First-principles data

We ran a collision-limit estimate on CCSD(T)//PBE0-D3(BJ) on the gas-phase reaction ZrFCl3 → ZrCl3 + F (remark: not checked against measurements) and found that its upper-bound log10 k(p→∞) at 200 °C, with k in s⁻¹ is -52.3, its upper-bound log10 k(p→∞) at 300 °C, with k in s⁻¹ is -40.2 and its upper-bound log10 k(p→∞) at 400 °C, with k in s⁻¹ is -31.8.

When the gas-phase reaction [Ag(NH2)]2 → 2 Ag(NH2) is calculated with a collision-limit estimate on ωB97M-V//PBE0-D3(BJ) (remark: not checked against measurements), the upper-bound log10 k(p→∞) at 200 °C, with k in s⁻¹ is -3.4, the upper-bound log10 k(p→∞) at 300 °C, with k in s⁻¹ is 0.3 and the upper-bound log10 k(p→∞) at 400 °C, with k in s⁻¹ is 2.9.

We ran a collision-limit estimate on ωB97M-V//PBE0-D3(BJ) on the gas-phase reaction Hf(SiH3)(NMe2)3 → Hf(SiH3)(NMe2)2 + NMe2 (remark: not checked against measurements) and found that its upper-bound log10 k(p→∞) at 200 °C, with k in s⁻¹ is -25.7, its upper-bound log10 k(p→∞) at 300 °C, with k in s⁻¹ is -17.6 and its upper-bound log10 k(p→∞) at 400 °C, with k in s⁻¹ is -11.9.

When the gas-phase reaction TiMe(NMe2)3 → TiMe(NMe2)2 + NMe2 is calculated with a collision-limit estimate on CCSD(T)//PBE0-D3(BJ) (remark: not checked against measurements), the upper-bound log10 k(p→∞) at 200 °C, with k in s⁻¹ is -19.0, the upper-bound log10 k(p→∞) at 300 °C, with k in s⁻¹ is -12.0 and the upper-bound log10 k(p→∞) at 400 °C, with k in s⁻¹ is -7.2.

We ran a collision-limit estimate on CCSD(T)//PBE0-D3(BJ) on the gas-phase reaction Ge(NMe2)2(OiPr)2 → Ge(NMe2)(OiPr)2 + NMe2 (remark: not checked against measurements) and found that its upper-bound log10 k(p→∞) at 200 °C, with k in s⁻¹ is -15.3, its upper-bound log10 k(p→∞) at 300 °C, with k in s⁻¹ is -9.0 and its upper-bound log10 k(p→∞) at 400 °C, with k in s⁻¹ is -4.6.

When the gas-phase reaction Si(CF3)(NMe2)3 → Si(CF3)(NMe2)2 + NMe2 is calculated with a collision-limit estimate on CCSD(T)//PBE0-D3(BJ) (remark: not checked against measurements), the upper-bound log10 k(p→∞) at 200 °C, with k in s⁻¹ is -25.9, the upper-bound log10 k(p→∞) at 300 °C, with k in s⁻¹ is -17.8 and the upper-bound log10 k(p→∞) at 400 °C, with k in s⁻¹ is -12.2.

When the gas-phase reaction GeCl(OH)3 → GeCl(OH)2 + OH is calculated with a collision-limit estimate on ωB97M(2)//PBE0-D3(BJ) (remark: not checked against measurements), the upper-bound log10 k(p→∞) at 200 °C, with k in s⁻¹ is -29.5, the upper-bound log10 k(p→∞) at 300 °C, with k in s⁻¹ is -21.1 and the upper-bound log10 k(p→∞) at 400 °C, with k in s⁻¹ is -15.3.

We ran a collision-limit estimate on PBE0-D3(BJ) on the gas-phase reaction FeCpCl(CO)2 → FeCl(CO)2 + Cp (remark: not checked against measurements; a ground state's spin is unsure) and found that its upper-bound log10 k(p→∞) at 200 °C, with k in s⁻¹ is -5.0, its upper-bound log10 k(p→∞) at 300 °C, with k in s⁻¹ is -0.3 and its upper-bound log10 k(p→∞) at 400 °C, with k in s⁻¹ is 3.0.

When the gas-phase reaction CrCp(CO)2(NO) → CrCp(CO)(NO) + CO is calculated with a collision-limit estimate on PBE0-D3(BJ) (remark: not checked against measurements; a ground state's spin is unsure), the upper-bound log10 k(p→∞) at 200 °C, with k in s⁻¹ is 2.7, the upper-bound log10 k(p→∞) at 300 °C, with k in s⁻¹ is 5.5 and the upper-bound log10 k(p→∞) at 400 °C, with k in s⁻¹ is 7.5.

When the gas-phase reaction Sc(NEtMe)3 → Sc(NEtMe)2 + NEtMe is calculated with a collision-limit estimate on PBE0-D3(BJ) (remark: not checked against measurements), the upper-bound log10 k(p→∞) at 200 °C, with k in s⁻¹ is -17.8, the upper-bound log10 k(p→∞) at 300 °C, with k in s⁻¹ is -11.1 and the upper-bound log10 k(p→∞) at 400 °C, with k in s⁻¹ is -6.4.

We ran a collision-limit estimate on PBE0-D3(BJ) on the gas-phase reaction NiMe2(tmeda) → NiMe(tmeda) + Me (tmeda: tetramethylethylenediamine) (remark: not checked against measurements) and found that its upper-bound log10 k(p→∞) at 200 °C, with k in s⁻¹ is -0.3, its upper-bound log10 k(p→∞) at 300 °C, with k in s⁻¹ is 3.2 and its upper-bound log10 k(p→∞) at 400 °C, with k in s⁻¹ is 5.6.

We ran a collision-limit estimate on r2SCAN-D4//PBE0-D3(BJ) on the gas-phase reaction Ga(OEt) → Ga + OEt (remark: not checked against measurements) and found that its upper-bound log10 k(p→∞) at 200 °C, with k in s⁻¹ is -25.6, its upper-bound log10 k(p→∞) at 300 °C, with k in s⁻¹ is -18.2 and its upper-bound log10 k(p→∞) at 400 °C, with k in s⁻¹ is -12.9.

When the gas-phase reaction Ru(acac)2(CO)2 → Ru(acac)2(CO) + CO (acac: acetylacetonato) is calculated with a collision-limit estimate on ωB97M(2)//PBE0-D3(BJ) (remark: not checked against measurements), the upper-bound log10 k(p→∞) at 200 °C, with k in s⁻¹ is -1.0, the upper-bound log10 k(p→∞) at 300 °C, with k in s⁻¹ is 2.3 and the upper-bound log10 k(p→∞) at 400 °C, with k in s⁻¹ is 4.6.

When the gas-phase reaction Si(NMe2)(OH)3 → Si(OH)3 + NMe2 is calculated with a collision-limit estimate on ωB97M(2)//PBE0-D3(BJ) (remark: not checked against measurements), the upper-bound log10 k(p→∞) at 200 °C, with k in s⁻¹ is -27.8, the upper-bound log10 k(p→∞) at 300 °C, with k in s⁻¹ is -19.6 and the upper-bound log10 k(p→∞) at 400 °C, with k in s⁻¹ is -13.7.

When the gas-phase reaction Ti(OMe)4(py) → Ti(OMe)4 + pyridine (py: pyridine) is calculated with a collision-limit estimate on ωB97M-V//PBE0-D3(BJ) (remark: not checked against measurements; at the collision or kT/h limit), the upper-bound log10 k(p→∞) at 200 °C, with k in s⁻¹ is 13.0.

We ran a collision-limit estimate on ωB97M-V//PBE0-D3(BJ) on the gas-phase reaction SiMe3(OEt) → SiMe3 + OEt (remark: not checked against measurements) and found that its upper-bound log10 k(p→∞) at 200 °C, with k in s⁻¹ is -34.7, its upper-bound log10 k(p→∞) at 300 °C, with k in s⁻¹ is -25.2 and its upper-bound log10 k(p→∞) at 400 °C, with k in s⁻¹ is -18.5.

We ran a collision-limit estimate on PBE0-D3(BJ) on the gas-phase reaction ReCl3 → ReCl2 + Cl (remark: not checked against measurements; a ground state's spin is unsure) and found that its upper-bound log10 k(p→∞) at 200 °C, with k in s⁻¹ is -19.6, its upper-bound log10 k(p→∞) at 300 °C, with k in s⁻¹ is -13.5 and its upper-bound log10 k(p→∞) at 400 °C, with k in s⁻¹ is -9.3.

We ran a collision-limit estimate on PBE0-D3(BJ) on the gas-phase reaction Sn(iPr)(NMe2)3 → Sn(NMe2)3 + iPr (remark: not checked against measurements) and found that its upper-bound log10 k(p→∞) at 200 °C, with k in s⁻¹ is -2.9, its upper-bound log10 k(p→∞) at 300 °C, with k in s⁻¹ is 1.2 and its upper-bound log10 k(p→∞) at 400 °C, with k in s⁻¹ is 4.1.

We ran a collision-limit estimate on CCSD(T)//PBE0-D3(BJ) on the gas-phase reaction AsH2Et → AsH2 + Et (remark: not checked against measurements) and found that its upper-bound log10 k(p→∞) at 200 °C, with k in s⁻¹ is -8.9, its upper-bound log10 k(p→∞) at 300 °C, with k in s⁻¹ is -4.0 and its upper-bound log10 k(p→∞) at 400 °C, with k in s⁻¹ is -0.6.

When the gas-phase reaction [Sn(OiPr)2]2 → 2 Sn(OiPr)2 is calculated with a collision-limit estimate on PBE0-D3(BJ) (remark: not checked against measurements), the upper-bound log10 k(p→∞) at 200 °C, with k in s⁻¹ is 3.6, the upper-bound log10 k(p→∞) at 300 °C, with k in s⁻¹ is 6.7 and the upper-bound log10 k(p→∞) at 400 °C, with k in s⁻¹ is 8.8.

When the gas-phase reaction Sb(NMe2) → Sb + NMe2 is calculated with a collision-limit estimate on r2SCAN-D4//PBE0-D3(BJ) (remark: not checked against measurements; a ground state's spin is unsure), the upper-bound log10 k(p→∞) at 200 °C, with k in s⁻¹ is -3.3, the upper-bound log10 k(p→∞) at 300 °C, with k in s⁻¹ is 0.0 and the upper-bound log10 k(p→∞) at 400 °C, with k in s⁻¹ is 2.4.

When the gas-phase reaction Ni(nacnac)2 → Ni(nacnac) + nacnac (nacnac: N,N'-dimethyl-2,4-pentanediiminato) is calculated with a collision-limit estimate on ωB97M(2)//PBE0-D3(BJ) (remark: not checked against measurements), the upper-bound log10 k(p→∞) at 200 °C, with k in s⁻¹ is -16.0, the upper-bound log10 k(p→∞) at 300 °C, with k in s⁻¹ is -9.6 and the upper-bound log10 k(p→∞) at 400 °C, with k in s⁻¹ is -5.1.

When the gas-phase reaction ReCp(CO)2(NCMe) → ReCp(CO)2 + MeCN (NCMe: acetonitrile) is calculated with a collision-limit estimate on r2SCAN-D4//PBE0-D3(BJ) (remark: not checked against measurements), the upper-bound log10 k(p→∞) at 200 °C, with k in s⁻¹ is -3.1, the upper-bound log10 k(p→∞) at 300 °C, with k in s⁻¹ is 0.5 and the upper-bound log10 k(p→∞) at 400 °C, with k in s⁻¹ is 3.1.

We ran a collision-limit estimate on r2SCAN-D4//PBE0-D3(BJ) on the gas-phase reaction BiH2(NCO) → BiH2 + NCO (remark: not checked against measurements) and found that its upper-bound log10 k(p→∞) at 200 °C, with k in s⁻¹ is -12.3, its upper-bound log10 k(p→∞) at 300 °C, with k in s⁻¹ is -7.1 and its upper-bound log10 k(p→∞) at 400 °C, with k in s⁻¹ is -3.4.